Simulation summary

- Ti2P2TeSe [#44]: r2SCAN wavenumber of the lowest-lying optical phonon at the Brillouin zone centre (negative if imaginary) 127.1 cm-1
- beta-Bi2Ti4O11, uniaxially strained by -0.5% along [010]: HSE06 wavenumber of the lowest-lying optical phonon at the Brillouin zone centre (negative if imaginary) -58.16 cm-1
- rubidium potassium sodium antimonide (RbKNaSb) [#216]: MACE-MPA-0 (machine-learned potential) wavenumber of the lowest-lying optical phonon at the Brillouin zone centre (negative if imaginary) 64.12 cm-1
- BaCdPb [P63/mmc]: PET-OMAD-S (machine-learned potential) (remark: doubtful: it relaxed to a cell whose proportions differ from the given one's by over 8%) wavenumber of the lowest-lying optical phonon at the Brillouin zone centre (negative if imaginary) -52.00 cm-1
- NiCo2In3 [P4/mmm]: PBEsol wavenumber of the lowest-lying optical phonon at the Brillouin zone centre (negative if imaginary) 90.98 cm-1
- CdGaAlSSe3 [#1], (001) in-plane biaxial strain of +2%, no out-of-plane cell relaxation: HSE06 wavenumber of the lowest-lying optical phonon at the Brillouin zone centre (negative if imaginary) 66.05 cm-1
- GeS2 [#122], biaxial ε_∥ = +3%, (001) plane: PBEsol wavenumber of the lowest-lying optical phonon at the Brillouin zone centre (negative if imaginary) 88.22 cm-1
- Mg-Y-Zn compound MgY2Zn [#225]: HSE06 wavenumber of the lowest-lying optical phonon at the Brillouin zone centre (negative if imaginary) 102.9 cm-1